As measured, unstrained GaN (P63mc) has a density of 6.15 g/cm³ (298 K). As measured, unstrained GaN (hexagonal, P63mc) has a = 3.19, c = 5.177 Å (polycrystal, powder X-ray diffraction). We ran PBEsol on hexagonal GaN (-2% uniaxial strain parallel to [1-100]) and found that its lattice parameter a is 3.139 Å, its cell parameter along the c axis is 5.199 Å, its volumetric mass density is 6.183 g/cc, its average nearest-neighbor distance is 1.932 Å, its distance from gallium to the closest atom in its first coordination shell is 1.932 Å and its longest Ga–X distance (X = first-shell neighbor) is 1.950 Å. In experiments on InAs (F-43m), the density is 5.7 g/cm³. When cubic InAs (space group Pa-3) is calculated with PBEsol, the lattice parameter a is 7.422 Å, the volumetric mass density is 6.165 g/cc and the average nearest-neighbor distance is 2.622 Å.